DFT results

DFT-PBEsol run on InBN₂ (P3m1) (remark: doubtful) finished: one-third of the trace of the high-frequency dielectric tensor = 8.082, directionally averaged long-wavelength refractive index = 2.843
DFT (LDA) run on B1 magnesia finished: one-third of the trace of the high-frequency dielectric tensor = 3.098, directionally averaged long-wavelength refractive index = 1.760, birefringence Δn (ne − no) = 0.000; vs measured: electronic permittivity = 2.95 (table mostly at 300 K), refractive index = 1.73 (periclase, single crystal, visible)